First-principles data

DFT-r2SCAN run on Ba₃Ga₂Al₂ (space group No. 71) finished: unsigned quadrupole coupling constant (QCC) of Al = 5.67 MHz, highest nuclear quadrupole resonance frequency of aluminum = 1.69 MHz
DFT-r2SCAN run on LaAsS₃ (space group No. 33) finished: unsigned quadrupole coupling constant (QCC) of As = 92.0 MHz, highest nuclear quadrupole resonance frequency of arsenic = 46.5 MHz
DFT-r2SCAN run on Mg₈InGa₂ (space group No. 12) finished: unsigned quadrupole coupling constant (QCC) of Ga = 10.8 MHz, highest nuclear quadrupole resonance frequency of gallium = 5.88 MHz
DFT-r2SCAN run on NiIrCu₂ (space group No. 12) finished: unsigned quadrupole coupling constant (QCC) of Cu = 8.03 MHz, highest nuclear quadrupole resonance frequency of copper = 4.42 MHz